Computed values

Calculations on S-site Se (next to 2 Nb and 1 W) in a sheet of NbWS2Te2 (substituted fraction x = 1/12) with r2SCAN (remark: doubtful: the cells may differ in a second way, such as a distortion that only some of them made, so their differences needn't come from the stated change) yield a ΔE_sub of 0.51 eV.
With PBEsol, we obtain for the (001) surface of HgSe (Pmmn) (6.4 Å film) an electron affinity of 4.59 eV.